An isolated [111] nanowire with a diameter of 1.26 nm, made of ScAl (Pm-3m) (longitudinal transport at 300 K, one 38-atom Al19Sc19 unit per period) was studied in RPBE on rescaled r2SCAN geometries (remark: not checked against measurements; partly reconstructed from the ideal cut; functionals differ widely on its moments), where its ballistic conductance equals 4.63 G₀, its ballistic conductance per cross-sectional area equals 0.281 ×10¹⁵ S/m², its ratio to the bulk's ballistic conductance per area equals 0.737, its ratio to the bulk's conductivity (at the same constant relaxation time) equals 0.259 and its share of the ballistic conductance in the majority spin channel equals 62 %.
Within r2SCAN + defect scattering theory, a complex of the N interstitial and an Al vacancy in Al2Ti (Cmmm) (Al vacancy at the 4j site, setting with a < b) (remark: not checked against measurements) is found to have a residual resistivity in the dilute limit (averaged over directions) of 33.8 μΩ cm per at.%, a residual resistivity in the dilute limit (along a) of 26.4 μΩ cm per at.%, a residual resistivity in the dilute limit (along b) of 32.7 μΩ cm per at.% and a residual resistivity in the dilute limit (along c) of 42.3 μΩ cm per at.%.
Within rev-vdW-DF2, the reaction Ir(hfac)(CO)2* → Ir(CO)2* + hfac* on Ir(211) precovered with 2.2 B per nm² (1.82 nm² cell, hfac: hexafluoroacetylacetonate) (remark: this method missed its lab check on clean surfaces' barriers; DFT didn't follow the whole path) is found to have an activation barrier from the adsorbed reactant of 0.85 eV and an energy of the transition state relative to the gas-phase reactant of -2.50 eV.
Within rev-vdW-DF2, the reaction Mo((CH3)3CN)2Cl2* → Mo(CH3C(CH2)(CH3)N)((CH3)3CN)Cl2* + H* on Mo(110) precovered with 14.3 Zn per nm² (1.75 nm² cell) (remark: this method missed its lab check on clean surfaces' barriers; the clean surface was searched harder than the layer) is found to have an energy of the transition state less that on the clean surface, both relative to the gas of 5.18 eV.